Simulation summary

Crystal & Symmetry & Theory & Result \\
\hline
Ga1 Li1 S1 Te1 & Cc & r2SCAN & effective hole mass along a direction tilted 3° from the c axis 0.46 m0; m$_{h}$* (∥ b) 1.8 m0; effective mass of holes at 3° to the bc-plane normal 4.5 m0 \\
H2 K3 O6 Os1 & P2$_{1}$/m & r2SCAN & avg. Bader charge (K) 0.87 e; avg. Bader charge (Os) 2.73 e; avg. Bader charge (O) -1.08 e; avg. Bader charge (H) 0.57 e \\
Ag1 Rh1 Se2 & R-3m & r2SCAN & C$_{11}$ 112 GPa; C$_{12}$ 45.6 GPa; C$_{13}$ 59.3 GPa; C$_{33}$ 214 GPa; C$_{44}$ 5.2 GPa; C$_{14}$ 0.0 GPa \\
scheelite-type AgTcO$_{4}$ & - & r²SCAN+SOC & valence-band spin splitting Δ$_{v}$ 0.00 meV; α (VB spin splitting) 0.00 eV Å; spin-splitting energy ΔE (CB) 0.00 meV; conduction-band spin-splitting coefficient α 0.00 eV Å \\